| Formula | System | Theory | Remark | Result |
|---|---|---|---|---|
| Ti(CH3CH(CH3)O)4* → Ti(CH3CH(CH3)O)3* + CH3CH(CH3)O* on Si-terminated C54-TiSi2(111) with 4.4 I nm⁻² preadsorbed | 1.82 nm² cell | harmonic transition-state theory on optB88-vdW//rev-vdW-DF2 | the same calculation in rev-vdW-DF2 missed its lab check on clean surfaces' barriers; the surface itself rearranges; the layer rearranges into a higher form than its reference, and a lower one may exist; any barrier to entering the layer is left out; only an estimate, as no saddle converged; may be too fast, as any rise to the separated fragments isn't counted | log10(s_r) at 300 °C, with s_r the reactive sticking coefficient without blocking by the layer -6.3 |
| SiH3CH3* → CH3* + SiH3* step on a mixed Co/Si-terminated CoSi(100) slab carrying 8.5 co-adsorbed Cl per nm² | 1.17 nm² cell | harmonic transition-state theory on RPBE//rev-vdW-DF2 | the saddle has no imaginary mode on a rigid slab; the layer rearranges into a higher form than its reference, and a lower one may exist | log10(s_r) at 300 °C, with s_r the reactive sticking coefficient without blocking by the layer -41.7 |
| reaction NiCp(NO)* → Ni(cyclo[CCHCHCHCH])(NO)* + H* on Ni/Si-terminated NiSi(111) precovered with 5.2 Cl per nm² | 1.16 nm² cell | harmonic transition-state theory on RPBE//rev-vdW-DF2 | the barrier may be too high, as the path starts above the reactants' lowest state; the layer rearranges into a higher form than its reference, and a lower one may exist; the search may have missed a lower arrangement of the layer; may be too fast, as any rise to the separated fragments isn't counted | log10(s_r) at 300 °C, with s_r the reactive sticking coefficient without blocking by the layer -28.6 |
| WOCl4(ads) → WCl4(ads) + O(ads) on tetragonal WSi2(112) (Si termination, Si precoverage 14.5 nm⁻²) | 1.24 nm² cell | harmonic transition-state theory on optB88-vdW//rev-vdW-DF2 | the same calculation in rev-vdW-DF2 missed its lab check on clean surfaces' barriers; the barrier may be too high, as the path starts above the reactants' lowest state; the saddle has no imaginary mode on a rigid slab; the search may have missed a lower arrangement of the layer; further bonds break past the saddle | log10 of the reactive sticking probability at 300 °C 0.0 |
| reaction Rh(MeCp)(chd)* → Rh(chd)* + (MeCp)* on Rh(111) precovered with 1.3 (MeCp) per nm² | 1.57 nm² cell, chd: 1,3-cyclohexadiene | harmonic transition-state theory on r2SCAN+rVV10//rev-vdW-DF2 | the same calculation in rev-vdW-DF2 missed its lab check on clean surfaces' barriers; any barrier to entering the layer is left out; the saddle is mainly another motion than the bond's breaking; the slab's lower magnetic state isn't used; may be too fast, as any rise to the separated fragments isn't counted | log10(s_r) at 300 °C, with s_r the reactive sticking coefficient without blocking by the layer 0.0 |
| reaction SiH2Cl2* → SiHCl2* + H* on Ru/Si-terminated CsCl-type RuSi(110) precovered with 12.3 O per nm² | 0.97 nm² cell | harmonic transition-state theory on optB88-vdW//rev-vdW-DF2 | the same calculation in rev-vdW-DF2 missed its lab check on clean surfaces' barriers; the layer has a lower arrangement that the search missed; the surface itself rearranges; the search may have missed a lower arrangement of the layer; may include a further rebuilding of the surface; any barrier to entering the layer is left out; no saddle, and the path may rise further | log10(s_r) at 300 °C, with s_r the reactive sticking coefficient without blocking by the layer -5.1 |
| dissociation of adsorbed Ir(CH2CHCH2)3 into adsorbed Ir(CH2CHCH2)2(CH2CHCH) and H on CH2CHCH2-precovered Ir(111) (1.9 CH2CHCH2 per nm²) | 1.61 nm² cell | harmonic transition-state theory on rev-vdW-DF2 | this method missed its lab check on clean surfaces' barriers; any barrier to entering the layer is left out; may be too fast, as any rise to the separated fragments isn't counted | log10(s_r) at 300 °C, with s_r the reactive sticking coefficient without blocking by the layer -1.4 |
| reaction Ti(N(CH3)2)2Cl2* → Ti(N(CH3)2)Cl2* + N(CH3)2* on Al-terminated γ-TiAl(110) precovered with 6.6 H per nm² | 1.37 nm² cell | harmonic transition-state theory on optB88-vdW//rev-vdW-DF2 | the same calculation in rev-vdW-DF2 missed its lab check on clean surfaces' barriers; counts from the reactant's rearranged layer; may be too fast, as any rise to the separated fragments isn't counted | log10(s_r) at 300 °C, with s_r the reactive sticking coefficient without blocking by the layer 0.0 |